First-principles data

Task: estimate the band alignment in G0W0 (on r2SCAN's bands) result for the (10-11) surface of PbTiGeO6 (P312).
Answer: IP (G0W0) 8.73 eV and G0W0 electron affinity of the most stable surface 6.17 eV

Q: What does r2SCAN give for CaCu5-type SrCu5 (P6/mmm, hexagonal)?
A: The magnetization M is 0.00 μ_B/atom.

Q: What does PBE give for the (0001) CsTi3Bi5 surface (P6/mmm, hexagonal)?
A: The work function φ is 2.31 eV.

Q: What does r2SCAN give for WOsSiB (Cmcm, orthorhombic)?
A: The heat of formation is -0.21 eV per atom.

Task: estimate the r2SCAN result for K2Zn3O4 (C2/c, monoclinic).
Answer: ρ_calc 4.30 g/cm³, energy above the convex hull of competing phases -17 meV/atom and cohesion energy 3.53 eV per atom

Q: What does DD-r2SCANH give for NaScO2 (P63/mmc, hexagonal)?
A: The theoretical band gap is 7.18 eV.

Q: What does PBE give for the (111) antiperovskite La3InN surface?
A: The work function φ is 3.15 eV.

Q: What does r2SCAN+rVV10 give for Na3AuPo2 (R-3c)?
A: The magnetization M is 0.00 μ_B/atom.

Task: estimate the r2SCAN result for Cs2NbVO6 (Pmc21, orthorhombic) (treated as non-magnetic).
Answer: volume 20.2 Å3/atom

Task: estimate the HSE06 result for BaAsS3 (C2/m, monoclinic).
Answer: theoretical band gap 2.08 eV

Task: estimate the r2SCAN+rVV10 result for NaCaAs (P4/nmm, tetragonal).
Answer: magnetization M 0.00 μ_B/atom

Q: What does VASP (PBE+U) give for a 30 nm film of Ga18In18N36 doped with barium?
A: The defect level position above Ev is 1.042 eV, the activation energy for electron capture is 0.0124 eV, the log10 of the SRH recombination lifetime is -9.99 s and the η_IQE at 1000 A cm⁻² is 0.0467 %.

Q: What does r2SCAN+rVV10 give for LaZrGe (I4/mmm)?
A: The volume is 25.7 Å3/atom.

Q: What does r2SCAN give for KLuBr4 (P2/c, monoclinic)?
A: The magnetization M is 0.00 μ_B/atom.

Task: estimate the HSE06 result for PbS2O6F2 (P-3, trigonal).
Answer: theoretical band gap 5.64 eV

Q: What does the study of a defect (r2SCAN, against HSE06's band edges, with one trapped carrier's self-interaction removed) give for a Sc dopant on a Si site in AlSi34BC34N2 (P3m1, trigonal)?
A: The defect formation energy at mid-gap under the most favorable growth conditions is 2.59 eV, the acceptor-related photoluminescence band maximum ħω_max is 2.03 eV and the classical barrier for nonradiative carrier capture is 2.94 eV.